formula & space group & case & theory & theoretical VBM–CBM gap [eV] \\
\hline
Pt5 W1 & P$\bar{6}$2m & +3% uniaxial strain along [1-100], other dimensions held & DFT (PBEsol) & 0.00 \\
Br1 F5 Mn1 Rb2 & I4mm & - & r2SCAN+rVV10 & 2.01 \\